Computed values

Task: estimate the DFT-HSE06 result for tetragonal ordered Hf0.5Ti0.5Cu2In (space group P4/mmm).
Answer: atomic volume 15.7 Å³/atom

Task: estimate the PET-OMat-S (machine-learned potential) result for tetragonal Mg2Ru2P (space group P4/mbm).
Answer: atomic volume 16.0 Å³/atom

Q: What does DFT-HSE06 give for BiAlF6 (space group R-3) (at 16 GPa)?
A: The atomic volume is 11.0 Å³/atom.

Q: What does DFT-PBEsol give for Nb2VRh (space group Ama2)?
A: The atomic volume is 15.5 Å³/atom.